Calculated properties

Within LDA, Si2SnGe (P31m) is found to have an energy of formation of 0.09 eV/atom. Within PBE, zinc-blende SnGe is found to have an energy of formation of 0.03 eV/atom.